DFT results

Q: What does HSE06 give for CuAlI4 (copper aluminum iodide) (space group I-4, #82)?
A: The min. optical phonon freq. at Γ (imag. as negative) is 32.07 cm^-1.

Task: estimate the r2SCAN result for ordered In0.6Ga0.4As0.2Sb0.8 (space group R3m, #160).
Answer: min. optical phonon freq. at Γ (imag. as negative) 28.00 cm^-1, directionally averaged lattice thermal conductivity κ_L at 300 K 10.59 W/(m K), 300 K lattice thermal conductivity (LTC) transverse to the c axis 11.68 W/(m K) and average lattice thermal conductivity of the isotopically pure crystal at 300 K 10.66 W/(m K)